[HSE06] BiGd(001) slab (No. 225), 15.7 Å slab: WF = 4.0 eV
[WC] BPt2, thin (10-11)-oriented layer, approximately 10 Å thick, with Ni on the outermost Pt sites: WF = 5.4 eV
[HSE06] B2CRh2Y(100) slab (No. 139), 7.5 Å slab (remark: doubtful): WF = 4.3 eV
[WC] GeHf(001) slab (No. 225), 16.1 Å slab: WF = 4.4 eV
[LDA] HfTaSi (P4/nmm), (100) surface, 11.3 Å film: WF = 4.0 eV
[PBEsol] β-Si2U(11-20) slab, 4.0 Å slab: WF = 4.0 eV [measured: Si2U (phase not stated): work function 3 eV (thermionic emission)]
[HSE12s] Ag7Cu2 (C2/m), (100) surface, 13.0 Å film: WF = 3.9 eV
[PBEsol] Hf2Ir3Mg(110) slab (No. 123), 8.9 Å slab: WF = 4.5 eV
[r²SCAN+rVV10] MnPdTe2 (R3m), sheet, 2 layers (remark: doubtful): WF = 5.0 eV
[PBEsol] C2HfTi2(11-20) slab (No. 166), 4.7 Å slab: WF = 3.4 eV
[BLYP] eta-AuSn4(010) slab (No. 68), 17.6 Å slab: WF = 3.7 eV
[HSE06] Al3Ti2(100) slab (No. 139), 7.0 Å slab: WF = 3.5 eV
[HSE06] B2IrNi3(100) slab (No. 12), 11.3 Å slab: WF = 5.2 eV
[r²SCAN] AuCo3Sn2, thin (10-10)-oriented layer, thickness ≈ 11 Å, indices referred to the ordered cell (remark: doubtful): WF = 4.4 eV
[SCAN+rVV10] AsRhTi(110) slab (No. 216), 6.2 Å slab: WF = 4.2 eV
[PBEsol] Ag2In(101) slab (No. 141), 8.2 Å slab: WF = 4.3 eV